amorphous La2Si2O7, reaction Si-O + HBr → Si-Br + H-O of one molecule with one Si-O bond, at one 1.66 Å bond picked for a low transition state, with the attacked Si bonded to 4 O, and the leaving O to 2 Si at an angle of 123° to the bond
functional: transition-state theory on r2SCAN+rVV10
remark: not checked against measurements; a learned potential made the glass; other bonds change too; may be several orders of magnitude too high; the search is unsure in glasses with a metal; the highest of 2 saddles; the molecule is no longer intact at the start; rough, as the saddle's unstable mode wasn't resolved; no tunnelling or back reaction
log10 of the rate constant in s⁻¹ (once the molecule is beside the bond, 25 °C): 4.6

amorphous Si$_{40}$C$_{44}$H$_{60}$ (SiC:H, [H] = 42 at.%), reaction Si-CH3 + CH3OH → Si-OCH3 + CH4 of one molecule with one Si-CH3 bond, at one 1.89 Å bond picked for a low product, with the attacked Si bonded to 4 C, and the leaving C to 3 H and 1 Si at angles of 104°, 109° and 122° to the bond
functional: transition-state theory on r2SCAN+rVV10
remark: not checked against measurements; the glass is a bond-switching model; may be several orders of magnitude too high; no tunnelling or back reaction
log10 of the rate constant in s⁻¹ (once the molecule is beside the bond, 25 °C): -29.5
log10 of the rate per bond in s⁻¹ (in equilibrium with the gas at 1 bar, 25 °C): -34.6

inward transport of sulfur atoms at the (10$\bar{1}$0)-oriented ruthenium surface, 1.4 S atoms/nm², from its most stable site on the surface to that 2.15 to 4.3 Å deep
functional: RPBE + harmonic transition-state theory on rescaled rev-vdW-DF2 geometries and vibrations
remark: not checked against measurements; rough, as the saddle is mainly a motion of other atoms; the saddle leads to a state with a displaced host atom
log10 of the rate constant in s⁻¹ (200 °C): -55.1
log10 of the rate constant in s⁻¹ (300 °C): -43.4
log10 of the rate constant in s⁻¹ (400 °C): -35.1